NiCoLi2O4 (space group I-4m2)
functional: DFT (r2SCAN)
remark: doubtful: it includes the strain energy of another functional's geometry
energy relative to the Imma phase (form 1): 107.6 meV per atom